First-principles data

compound, case, functional, remark, result
"a rearranged form of amorphous InGaZnO4 with OH, after replacing 3.4 OH per nm² by Cl", 1.16 nm² cell, r²SCAN+rVV10, "a rebuilt layer, which a real surface needn't reach; from a provisional projection; one patch of a glass that a learned potential made", "mean Cl-Ga ICOHP for added Cl bonded to 1 Ga -7.19 eV; avg. Cl-Ga bond order from ICOBI, added Cl on 1 Ga 0.90"
amorphous SiO2 with 4.1 OH per nm², "reaction O-H* + HfCpCl3 → O-HfCl3* + CpH (HfCpCl3 = trichloro(cyclopentadienyl)hafnium) at a full inhibitor layer of acetic acid (bound by AcOH + OH* → C2H3O2* + H2O; 3.4 per nm²), less one molecule per cell,, 1.45 nm² cell", rev-vdW-DF2//r²SCAN+rVV10, not checked against measurements; one patch of a glass that a learned potential made; the slab has a lower form, "transition-state energy relative to the separated reactants 0.59 eV; energy barrier with respect to the adsorbed state 1.37 eV; inhibitor-induced shift in transition-state energy (inhibited minus uninhibited surface, each at its best site) 0.43 eV; ΔE, separated reactants → adsorbed products -0.72 eV; reaction energy from the separated reactants to the separated products -0.54 eV"